TaWMo2N4 [C2], neutral Ta-on-Mo antisite defect (site 2 of 2), simulation box of 24 atoms; mBEEF; density of electronic states g(E) within roughly 0.4 eV on either side of the Fermi level: 0.467 states/eV per atom
CoNiCu3 [I4mm]; EAM (force field); minimum optical phonon frequency ω_min at the Γ point (imaginary modes negative): 108.0 cm^-1